DFT results

olivine-type GeMg2S4, S_i center by r²SCAN with HSE06 band edges -> emission FWHM at room temperature for electron capture in charge state +1 0.44 eV
zinc silicate-I(10-11) surface, terminated by O (out of ZnO) over Zn, Zn, O, Si, 2 O (out of 3 O) and 3 O and, on the other side, terminated by O (out of 3 O) over Zn, Si, O, Zn (out of ZnO) and 2 O by r2SCAN meta-GGA -> γ_avg 1.35 J m⁻², height of occupied surface states above the valence-band maximum (VBM) 0.79 eV, mean tensile surface stress averaged over in-plane directions -0.1 N/m
GeSi7 (P-43m), As on Ge's site by r²SCAN with HSE06 band edges -> E(+/0) - E_VBM 0.94 eV, donor ionization energy (+/0) 0.03 eV
PbZrxHf1−xO3 (x = 0.25) (Pbam), statistically disordered mixed crystal by HSE06 hybrid DFT -> calculated fundamental gap including spin–orbit effects 3.52 eV, calculated band gap bowing parameter 0.01 eV
LaTi0.25Sc0.75O3 (Pnma), random alloy by r²SCAN+U -> mean first-shell distance R for Ti–O pairs 2.06 Å, mean first-shell distance R for Sc–O pairs 2.10 Å
FeMn4Ti5(100) surface (P4/mmm), terminated by 5 Ti over Mn4Fe and, on the other side, terminated by Mn4Fe over 5 Ti by r2SCAN meta-GGA -> γ_avg 1.85 J m⁻², mean tensile surface stress averaged over in-plane directions 2.2 N/m
Ba3Ga3N5(001) surface (C2/c), terminated by a half layer of Ba over N by r2SCAN meta-GGA (remark: The ionisation energy lies outside the usual range, so it may be wrong) -> γ_avg 0.74 J m⁻², offset of the empty surface band minimum below the bulk CBM 1.33 eV, mean tensile surface stress averaged over in-plane directions 0.7 N/m
Sr3WO6 (tristrontium tungstate) (P2_1/c), (010) surface, terminated by O over O and SrO by r2SCAN meta-GGA -> calculated E_g(surface) 2.52 eV
NbCl4 (niobium tetrachloride) (C2/m), (100) surface, terminated by Cl over Cl and 2 Cl, from the bulk band edges by r²SCAN+rVV10 -> VBM depth below vacuum 6.60 eV
Mn2CoAl2B2 (Cmmm), (010) surface, ending in Al over Co by r2SCAN meta-GGA -> E_vac − E_F 3.45 eV
Hf3N2O3 (Cmcm), C_N center by r²SCAN with HSE06 band edges -> acceptor ionization energy (0/-) 1.41 eV, E_CBM - E(0/-) 3.17 eV
AgAs3Rb2Se6 (P2_1/c), H_i center by r²SCAN+rVV10 with HSE06 band edges -> ZPL (h⁺ capture at q = 0) 1.39 eV, relaxation energy E_rel (hole capture, initial charge 0) 0.45 eV, ⟨ħω⟩ (h⁺ capture, initial q = 0) 16 meV, lower bound on the Huang–Rhys factor S for hole capture in charge state 0 28.5, classical barrier for nonradiative hole capture in charge state 0 0.49 eV, PL band maximum ħω_max for radiative capture of a VBM hole in charge state 0 0.94 eV